MgHfBi in P4/nmm, tetragonal was studied in r²SCAN, where its total magnetic moment per atom equals 0.00 Bohr magnetons per atom.

Within DD-RSH-CAM with spin-orbit coupling, SrCaSi in Pnma, orthorhombic is found to have a theoretical energy by which the lowest direct gap exceeds the band gap with the DD-RSH-CAM functional of 0.02 eV.

InC$_2$N$_3$ in Pm, monoclinic was studied in optB86b-vdW, where its total magnetic moment per atom equals 0.00 Bohr magnetons per atom.

Na$_4$SnSb$_3$ in Pmm2, orthorhombic was studied in GGA-PBE, where its theoretical E$_g$ equals 0.00 eV.

ordered Ba$_{0.5}$Ca$_{0.5}$Te in R$\bar{3}$m, rhombohedral was studied in r²SCAN+rVV10, where its total magnetic moment per atom equals 0.00 Bohr magnetons per atom.

Within HSE, Bi$_2$MgI$_2$ in R$\bar{3}$m, rhombohedral is found to have a theoretical E$_g$ of 0.95 eV.

Hg$_3$Al$_2$S$_4$ in C2/m, monoclinic was studied in r²SCAN+D4, where its total magnetic moment per atom equals 0.00 Bohr magnetons per atom.

Within HSE, KMn2AuAs2 in I4mm is found to have a theoretical direct gap E$_g$^dir of 1.28 eV.

K2AgTaO4 in P4/mmm was studied in r²SCAN, where its total magnetic moment per atom equals 0.00 Bohr magnetons per atom.

Cs$_2$LiBiBr$_6$ in Fm$\bar{3}$m, cubic (temperature: 300, bands: hse06, carriers: holes, doping: 19) was studied in AMSET (r²SCAN's bands fitted to HSE06's, with spin-orbit coupling), where its AMSET-calculated hole mobility μ$_h$ at 300 K equals 2 cm²/(V s), its second-best-axis μ$_p$ at 300 K computed with AMSET equals 2 cm²/(V s), its polar optical phonon (POP) fraction of intrinsic hole scattering at 300 K equals 99 %, its inverse hole lifetime due to polar phonons in the impurity-free crystal at 300 K equals 623.2 per ps, its hole mobility at p = 10¹⁹ cm⁻³ and 300 K (AMSET) equals 4 cm²/(V s) and its p-type conductivity at p = 10¹⁹ cm⁻³ and 300 K (AMSET) equals 6 S/cm.

Within r²SCAN, of the electrons alone, at long wavelengths, M-YTaO$_4$ in C2/c, monoclinic is found to have an optical anisotropy Δn of 0.120 and an index of refraction (n) of 2.075.

RhPdH$_4$ in P4/mmm, tetragonal was studied in r²SCAN, where its volume per atom equals 7.0 Å³ per atom.